First-principles data

Q: What does r²SCAN give for scandium gallium antimonide (Sc<sub>10</sub>Ga<sub>3</sub>Sb<sub>3</sub>) (Pmm2)?
A: The magnetic moment per atom is 0.00 μ_B/atom.

Task: estimate the r2SCAN+rVV10 result for ScGaO3 (C2/m).
Answer: magnetic moment per atom 0.00 μ_B/atom

Task: estimate the HSE06 result for platinum tin oxide (PtSnO<sub>4</sub>) (Cmmm).
Answer: magnetic moment per atom 0.00 μ_B/atom

Task: estimate the r²SCAN result for Bi4As2Se3 (P-3m1).
Answer: magnetic moment per atom 0.00 μ_B/atom

Q: What does r2SCAN+U give for Ba7FeTi20O36 (Cm)?
A: The magnetic moment per atom is 0.00 μ_B/atom.

Task: estimate the r²SCAN result for K2SO4 (Pnma).
Answer: magnetic moment per atom 0.00 μ_B/atom

Task: estimate the r2SCAN+rVV10 result for lithium scandium oxide (LiSc<sub>3</sub>O<sub>4</sub>) (I4/mmm).
Answer: magnetic moment per atom 0.00 μ_B/atom

Task: estimate the r²SCAN result for La<sub>3</sub>PtSn<sub>3</sub> intermetallic (C2/m) (remark: the magnetic order is undecided).
Answer: magnetic moment per atom 0.11 μ_B/atom